Q: What does r²SCAN on r²SCAN+rVV10 geometries give for a free-standing (100) slab of antipolar orthorhombic (Pbca) ZrO2 with 6 cation layers (10.1 × 5.3 × 5.1 Å cell setting, +3% equibiaxial strain, adsorbate-free) (remark: not checked against measurements)?
A: The energy of the equally strained crystal that it was cut from relative to the bulk monoclinic (P21/c) phase without strain is 103.9 meV per cation.